r2SCAN run on cubic CoSi₂ (Fm-3m, cubic) (remark: not checked against measurements) finished: bulk ballistic conductance per unit area along [1-10] at 300 K = 0.799 ×10¹⁵ S/m²